formula	space group	theory	result
Ca₂PdPt₄Ga₃	P4̄m2, no. 115	r2SCAN meta-GGA	electrons per atom (filled shells, Ga 4p) 2.3; band centre from the Fermi level (filled shells, Ga 4p) -3.62 eV
RbMgTiF₆	Imma, no. 74	r2SCAN+U	electrons per atom (filled shells, Rb 4p) 6.0; band centre from the valence band top (filled shells, Rb 4p) -11.29 eV; electrons per atom (filled shells, Ti 3d) 1.9; band centre from the valence band top (filled shells, Ti 3d) -3.64 eV; electrons per atom (filled shells, F 2p) 5.7; band centre from the valence band top (filled shells, F 2p) -5.54 eV
K₃SnTe₃	P2₁/c, no. 14	r2SCAN+rVV10	electrons per atom (filled shells, K 3p) 6.0; band centre from the valence band top (filled shells, K 3p) -13.79 eV; electrons per atom (filled shells, Sn 5s) 1.4; band centre from the valence band top (filled shells, Sn 5s) -7.46 eV; electrons per atom (filled shells, Sn 5p) 2.4; electrons per atom (filled shells, Te 5s) 1.8
Ca₈PdGa₂	C2/m, no. 12	r2SCAN meta-GGA	electrons per atom (filled shells, Pd 4d) 9.7; band centre from the Fermi level (filled shells, Pd 4d) -2.77 eV; electrons per atom (filled shells, Ga 4s) 1.7; band centre from the Fermi level (filled shells, Ga 4s) -5.69 eV; electrons per atom (filled shells, Ga 4p) 3.8; band centre from the Fermi level (filled shells, Ga 4p) -1.07 eV
CaAl₂Br₈	C2/m, no. 12	r2SCAN+rVV10	electrons per atom (filled shells, Al 3p) 1.6; electrons per atom (filled shells, Br 4p) 5.4; band centre from the valence band top (filled shells, Br 4p) -1.46 eV
ScZr₂Pt	Immm, no. 71	r2SCAN meta-GGA	electrons per atom (filled shells, Sc 3d) 1.7; band centre from the Fermi level (filled shells, Sc 3d) -1.86 eV; electrons per atom (filled shells, Zr 4d) 3.2; band centre from the Fermi level (filled shells, Zr 4d) -1.69 eV; electrons per atom (filled shells, Pt 5d) 8.9; band centre from the Fermi level (filled shells, Pt 5d) -3.93 eV
ordered TiTe₀.₅S₁.₅	Pm, no. 6	r2SCAN+rVV10	electrons per atom (filled shells, S 3p) 4.6; band centre from the Fermi level (filled shells, S 3p) -3.58 eV
Ti₂TaGe₆	C222, no. 21	r2SCAN meta-GGA	electrons per atom (filled shells, Ge 4p) 2.7; band centre from the Fermi level (filled shells, Ge 4p) -3.79 eV
sodium thallide (NaTl)	Cmcm, no. 63	r2SCAN meta-GGA	electrons per atom (filled shells, Tl 6s) 1.5; band centre from the Fermi level (filled shells, Tl 6s) -6.22 eV; electrons per atom (filled shells, Tl 6p) 2.1; band centre from the Fermi level (filled shells, Tl 6p) -1.79 eV
C₁₀H₁₀Cl₄N₆Zn	Cmc2₁, no. 36	r2SCAN+rVV10	electrons per atom (filled shells, H 1s) 0.6; band centre from the valence band top (filled shells, H 1s) -6.60 eV; electrons per atom (filled shells, Cl 3p) 5.7; band centre from the valence band top (filled shells, Cl 3p) -0.93 eV
La2ScPt4Ge3	P-4m2	r2SCAN meta-GGA	electrons per atom (filled shells, Pt 5d) 9.0; band centre from the Fermi level (filled shells, Pt 5d) -3.84 eV; electrons per atom (filled shells, Ge 4s) 1.4; band centre from the Fermi level (filled shells, Ge 4s) -9.25 eV; electrons per atom (filled shells, Ge 4p) 2.9; band centre from the Fermi level (filled shells, Ge 4p) -3.63 eV
PbN₂Cl₂	C2/m, no. 12	r2SCAN+rVV10	electrons per atom (filled shells, Cl 3p) 5.5; band centre from the valence band top (filled shells, Cl 3p) -1.67 eV
Cr₄InGeC₂	P6̄m2, no. 187	r2SCAN meta-GGA	electrons per atom (filled shells, Cr 3d) 5.0; band centre from the Fermi level (filled shells, Cr 3d) -2.66 eV; electrons per atom (filled shells, In 5s) 1.1; band centre from the Fermi level (filled shells, In 5s) -5.96 eV; electrons per atom (filled shells, In 5p) 2.3; band centre from the Fermi level (filled shells, In 5p) -3.54 eV
Sc₅RuIr₄	P4/mmm, no. 123	r2SCAN meta-GGA	electrons per atom (filled shells, Sc 3d) 1.9; band centre from the Fermi level (filled shells, Sc 3d) -2.56 eV; electrons per atom (filled shells, Ru 4d) 7.6; band centre from the Fermi level (filled shells, Ru 4d) -1.88 eV; electrons per atom (filled shells, Ir 5d) 8.1; band centre from the Fermi level (filled shells, Ir 5d) -2.84 eV
ZnGaSn₂	R3m, no. 160	r2SCAN meta-GGA	electrons per atom (filled shells, Sn 5s) 1.6; band centre from the Fermi level (filled shells, Sn 5s) -6.96 eV; electrons per atom (filled shells, Sn 5p) 2.7; band centre from the Fermi level (filled shells, Sn 5p) -3.25 eV
C7H5BF2O3	P21/c	r2SCAN+rVV10	electrons per atom (filled shells, C 2p) 2.6; band centre from the valence band top (filled shells, C 2p) -4.95 eV; electrons per atom (filled shells, H 1s) 0.6; band centre from the valence band top (filled shells, H 1s) -6.09 eV; electrons per atom (filled shells, B 2p) 1.3; band centre from the valence band top (filled shells, B 2p) -4.90 eV